TaSiGe in P3112 by MS-PBEl -> electronic density of states near the Fermi level (within about 0.2 eV) 0.347 states/eV per atom
Zr3AlN in Cmcm, +3% uniaxial strain along [001] by r²SCAN -> electronic density of states near the Fermi level (within about 0.2 eV) 0.507 states/eV per atom, energy relative to the unstrained structure 9.951 meV per atom, uniaxial stress σ (positive in tension) 5.933 GPa
KSc2I6 in P-31m by PBEsol -> electronic density of states near the Fermi level (within about 0.2 eV) 1.088 states/eV per atom
IrCo5Al2 in Amm2 by HSE12 -> electronic density of states near the Fermi level (within about 0.2 eV) 0.149 states/eV per atom, electron spin polarization in an energy window around EF 26.83 %, largest local spin magnetic moment μ_spin 2.209 μB
RuPtPdNi5 in P4/mmm by PBEsol+SOC -> electronic density of states near the Fermi level (within about 0.2 eV) 1.596 states/eV per atom
Au4CuBi4 in I-42m by rev-vdW-DF2 -> electronic density of states near the Fermi level (within about 0.2 eV) 0.481 states/eV per atom
MgSc2Fe in P4/mmm, +2% biaxial strain in the (001) plane by r²SCAN -> electronic density of states near the Fermi level (within about 0.2 eV) 0.363 states/eV per atom, mean biaxial stress (tension positive) 2.798 GPa
WPt7 in I4/mmm by LAK -> electronic density of states near the Fermi level (within about 0.2 eV) 0.896 states/eV per atom
Fe2Co3 in P3m1, -2% uniaxial strain along [0001] by PBEsol (remark: doubtful) -> electronic density of states near the Fermi level (within about 0.2 eV) 1.298 states/eV per atom, electron spin polarization in an energy window around EF -36.17 %
Ta4AlW5 in P4/mmm, +2.4% biaxial strain in the (100) plane, other dimensions held by PBEsol -> electronic density of states near the Fermi level (within about 0.2 eV) 0.787 states/eV per atom, energy relative to the unstrained structure 31.36 meV per atom, mean biaxial stress (tension positive) 12.06 GPa
Rh5TlAl4 in P4/mmm, +1.2% shear strain between [100] and [001] by r²SCAN -> electronic density of states near the Fermi level (within about 0.2 eV) 0.256 states/eV per atom, energy relative to the unstrained structure 0.257 meV per atom, shear stress component 0.501 GPa
cubic tungsten monocarbide by r²SCAN -> electronic density of states near the Fermi level (within about 0.2 eV) 0.513 states/eV per atom
V3B2 in P4/mbm, -1.6% biaxial strain in the (001) plane by SCAN -> electronic density of states near the Fermi level (within about 0.2 eV) 0.307 states/eV per atom
Ti7Bi in I4/mmm by rMS-RPBEl -> electronic density of states near the Fermi level (within about 0.2 eV) 1.235 states/eV per atom
VPd7 in I4/mmm, +3% biaxial strain in the (110) plane by r²SCAN (remark: doubtful: the average over energy may be far from the value at the Fermi level itself, and can even change the other way) -> electronic density of states near the Fermi level (within about 0.2 eV) 0.965 states/eV per atom
V2TiZr2N5 in R3m by r²SCAN -> electronic density of states near the Fermi level (within about 0.2 eV) 0.506 states/eV per atom
FeZnSn2O6 in R3 by r²SCAN -> electronic density of states near the Fermi level (within about 0.2 eV) 0.493 states/eV per atom, electron spin polarization in an energy window around EF -96.13 %, largest local spin magnetic moment μ_spin 3.722 μB
Ti2CuAl in Pmmm, at 12 GPa by LDA -> electronic density of states near the Fermi level (within about 0.2 eV) 0.819 states/eV per atom
elemental iodine (I) in I4/mmm by LDA -> electronic density of states near the Fermi level (within about 0.2 eV) 0.503 states/eV per atom, average Fermi velocity 12.34 10⁵ m/s
Ti2Ni2In in P4/mbm by LAK -> electronic density of states near the Fermi level (within about 0.2 eV) 0.514 states/eV per atom
Ti5Se4 in I4/m, at 2.5 GPa by LDA+SOC -> electronic density of states near the Fermi level (within about 0.2 eV) 0.733 states/eV per atom
NbWPtCu in Pmm2 by WC -> electronic density of states near the Fermi level (within about 0.2 eV) 0.710 states/eV per atom, average Fermi velocity 3.794 10⁵ m/s
copper germanium sulphide (Cu2GeS3) in Imm2, +3% biaxial strain in the (100) plane by WC -> electronic density of states near the Fermi level (within about 0.2 eV) 0.064 states/eV per atom
gold (Au) by LDA -> electronic density of states near the Fermi level (within about 0.2 eV) 0.282 states/eV per atom, average Fermi velocity 13.46 10⁵ m/s